DFT results

With r2SCAN meta-GGA, we obtain for tetragonal Nb$_{2}$Mo$_{2}$VCr$_{3}$C$_{4}$ (I4mm) an atomic volume of 11 Å3/atom.